polar orthorhombic (Pca21) Hf0.5Zr0.5O2 with Mg on 6.25% of the cation sites and compensating vacancies on 3.12% of the O sites, (111) film at -2% biaxial strain, one quasi-random Hf15Zr15Mg2O62 cell | r2SCAN+rVV10 (remark: not checked against measurements) | tr(ε^S)/3 (static, relative): 22.9 | static dielectric constant perpendicular to the film plane at constant strain: 24.8 | mean high-frequency relative permittivity: 4.75 | low-frequency dielectric constant along [100], the long axis, at constant strain: 18.8 | static dielectric constant along b at fixed strain: 22.6 | static dielectric constant along the polar c axis at fixed strain: 27.5
cubic perovskite SrTiO3, phosphorus replacing oxygen (P_{O}), chemical potentials referenced to the elemental phases | HSE06 (remark: an unsure finite-size correction; not checked against measurements) | formation energy ΔE_f with the Fermi level at the center of the bandgap: 0.55 eV | equilibrium charge state for a mid-gap Fermi level: 7 e | formation energy (charge +7, Fermi level at VBM): -11.11 eV
bare β-Ga2O3(010), C atom (bonded to H, 2 C and Hf) of intact adsorbed HfCp(NMe2)3, coverage 0.73 per nm² | PBEsol ΔSCF on r2SCAN+rVV10 geometries (remark: its lab check passed, but had no case like this; the surface is metastable, as it has a lower form; partly dissociated, with a bond stretched by over 18%; a bond of the surface opens) | C 1s core-level binding energy (CLBE, from the surface's pre-adsorption vacuum level, aligned to one measured peak): 289.50 eV
SiCl4 adsorbed on Si-terminated MnP-type RhSi(011) (axes b < a < c) precovered with 3.8 CH2CHCH2 per nm², 1.58 nm² cell | RPBE//rev-vdW-DF2 (remark: the same calculation in rev-vdW-DF2 missed its lab check on clean surfaces; the layer rearranges into a lower form than its reference) | binding energy to the surface (negative if bound): 0.20 eV | adsorption energy difference from the bare surface (positive if weaker): -0.08 eV
B-Nb2O5 [C2/c], interstitial Co | r2SCAN with HSE06 band edges (remark: a lower state may be missing; less sure for a partly filled d or f shell; the host's gap is unsure) | E(4+/3+) - E_VBM: 1.08 eV | E_CBM - E(4+/3+): 2.98 eV | E(3+/2+) - E_VBM: 2.42 eV | E_CBM - E(3+/2+): 1.64 eV | E(2+/1+) - E_VBM: 2.99 eV | E_CBM - E(2+/1+): 1.07 eV
polar orthorhombic (Pca21) HfO2 with Tm on 6.25% of the cation sites and compensating vacancies on 1.56% of the O sites, unstressed, a single quasi-random Hf30Tm2O63 supercell, uniform P reversal in which polar and spacer layers trade places | r2SCAN+rVV10 (remark: not checked against measurements) | energy difference between the reversed and initial states at fixed dopant positions: 14.6 meV per formula unit | P_sp (half the switching charge along c): 49.8 μC/cm2
clean Ge(111)-2×2 with adatoms, reaction SiF4(g) → SiF3* + F* (dissociative adsorption; SiF3 goes to the Ge rest atom and F to the Ge adatom) at an adatom and the nearest rest atom (bare Ge and bare Ge), 1.66 nm² cell | transition-state theory on RPBE//r2SCAN+rVV10 (remark: r2SCAN+rVV10 missed its lab check on barriers; a higher saddle may lie on the way) | log10 of the reaction rate per free site in s⁻¹ from the gas at 1 Torr and 300 °C: -8.1 | log10 of the reaction rate per free site in s⁻¹ from the gas at 1 Torr and 400 °C: -6.6 | log10 of the reaction rate per free site in s⁻¹ from the gas at 1 Torr and 500 °C: -5.4
the aqueous cleavage of the Si-O bond of Si(CH3)3-OH (a cluster model of a low-k organosilicate) by acid hydrolysis with H3O⁺, 3 further explicit waters, etchant at 1 mol/L, direct path with no adduct | ωB97M-V/C-PCM//B3LYP-D4 (remark: this method missed its lab check; probably too high, as the hydronium must stay beside the bond) | ΔG of the reactant complex vs. separated reactants (25 °C): 30.9 kJ/mol | Gibbs energy of the transition state relative to the separated reactants (Si-O forms and Si-O breaks, 25 °C): 68.6 kJ/mol
low quartz (SiO2), sodium at an interstitial site next to magnesium replacing silicon (Na_{i}–Mg_{Si}), charge 0, spin 1/2, about C1 symmetry, nucleus: Na with 6 O at 2.19 to 2.46 Å, part of the defect, 2.46 Å from the atom with the most spin | HSE06 (remark: the isotropic part lacks core polarization) | principal component of the sodium-23 hyperfine interaction closest to zero: -1.44 MHz | principal ²³Na hyperfine coupling constant (intermediate in magnitude): -2.99 MHz | ²³Na A-tensor eigenvalue with the largest absolute value: -3.59 MHz
amorphous In-Ga-Zn oxide (In:Ga:Zn = 4:1:1), O atom (bonded to 2 In, 1 Ga and 1 Zn; 3.35 Å from the defect) at two interstitial H from a split H2 (charge 0; as one H on metal and a hydroxyl; the metals nearest to either H are In at 1.8 Å, In at 2.6 Å, In at 2.6 Å, In at 2.6 Å and In at 2.7 Å) | r2SCAN (remark: not checked against measurements; a learned potential made the glass; with the core hole its sign may differ) | initial-state O 1s core-level binding energy shift relative to the O average in the defect-free film: 0.07 eV | initial-state chemical shift of the O 1s XPS binding energy from the same atom's defect-free value: -0.13 eV
initially clean Rh(100) after adsorption of 0.9 S atoms per nm², 1.15 nm² surface cell | r2SCAN+rVV10 (remark: from a provisional projection; its electronic state is in doubt) | initial mean ICOHP of intact Rh–Rh backbonds, surface Rh later bonded to 1 added S: -1.33 eV | ⟨ICOHP⟩ of intact Rh–Rh backbonds, after modification, surface Rh with 1 added S: -1.19 eV
the reaction CCCH2CHC(O)O* → CCCH2CC(O)O* + H* on Ir(100) | harmonic transition-state theory on rev-vdW-DF2 (remark: this method missed its lab check on barriers) | log10 of the forward rate constant in s⁻¹ at 200 °C: 9.8 | log10 of the forward rate constant in s⁻¹ at 300 °C: 10.5 | log10 of the forward rate constant in s⁻¹ at 400 °C: 11.1 | log10 of the site-normalized backward rate constant in s⁻¹ at unit coverages, 300 °C: 6.5